First-principles data

crystal & space group & case & method & shear component of the Cauchy stress at an imposed shear strain of 1.4% [GPa] & shear component of the Cauchy stress at an imposed shear strain of 3.5% [GPa] & shear component of the Cauchy stress at an imposed shear strain of 7% [GPa] & shear component of the Cauchy stress at an imposed shear strain of 10.5% [GPa] & shear component of the Cauchy stress at an imposed shear strain of 14% [GPa] & shear component of the Cauchy stress at an imposed shear strain of 17.5% [GPa] \\
\hline
germanium & Fd$\bar{3}$m, No. 227 & (111)[11$\bar{2}$] shear superimposed on a constant hydrostatic tensile stress of 2 GPa, other stress components relaxed, stress and strain relative to the hydrostatic state & DFT-r2SCAN & 0.62 & 1.50 & 2.86 & 3.98 & 4.88 & 5.51 \\